First-principles data

According to r²SCAN, IrAuS4 [P2/m] (+2.25% biaxial strain in the (001) plane) has a volume of 19.6 Å³/atom.

At the PET-MAD-S 1.6 (machine-learned potential) level, Ca₃ScAu₄ [P4/mmm, No. 123] (-4.5% biaxial strain parallel to (001)) shows an E_strain of 28.01 meV atom⁻¹ and a mean biaxial stress (tension positive) of -4.407 GPa.